Within ωB97M-V//ωB97X-D3(BJ), the gas-phase ion-pair formation e⁻ + W(CO)5(thf) → W(CO)5⁻ + THF⁺ + e⁻ (thf: tetrahydrofuran) (remark: not checked against measurements) is found to have a thermodynamic threshold (T = 0 K) of 8.42 eV. the prereaction complex for the insertion TaCl$_5$(g) + GeH$_2$(g) → Ta(GeH$_2$Cl)Cl$_4$(g) (singlet) was studied in ωB97X-D3(BJ), where its entropy change from the isolated reactants at 298 K and 1 bar equals -148.7 J/(mol K), its length of the additional Ta-H bond between the two reactants equals 1.94 Å, its Mayer bond order for the additional inter-reactant Ta-H bond equals 0.42 and its net Hirshfeld charge on the first reactant moiety equals -0.02 e. the reaction Rh(EtCp)(cod)* → Rh(cyclo[CH2CH2CHCHCH2CHCHCH])(EtCp)* + H* on Rh(211) precovered with 7.9 O per nm² (1.78 nm² cell, cod: 1,5-cyclooctadiene) was studied in optB88-vdW//rev-vdW-DF2 (remark: the same calculation in rev-vdW-DF2 missed its lab check on clean surfaces' barriers; the layer rearranges into a higher form than its reference, and a lower one may exist; it binds differently on the clean surface), where its transition-state energy relative to that on the clean surface, both referenced to the gas phase equals 2.10 eV. Within r²SCAN+rVV10 on r²SCAN geometries, amorphous Na$_2$Si$_2$O$_5$ with one added Mg atom (Fermi level at mid-gap) (remark: not checked against measurements; a learned potential made the glass) is found to have a minimum-energy charge state q of 2 e.